cubic bismuth(III) oxide (Bi₂O₃) (No. 227) by LDA -> hole effective mass mh* harmonically averaged over directions 2.308 m₀